Crystal & Theory & Remark & Result \\
\hline
fcc platinum (111)/cubic cesium auride (110) interface & r²SCAN+rVV10 with HSE06 band edges & this method failed a lab check: a barrier's change between two metals on one substrate & n-type Schottky barrier height 0.336 eV; p-type Schottky barrier height 0.734 eV \\
cubic niobium monoxide (110)/cubic Ca$_{3}$BiN (110) interface & r²SCAN+rVV10 with HSE06 band edges & this method failed a lab check: a barrier's change between two metals on one substrate & n-type Schottky barrier height 0.373 eV \\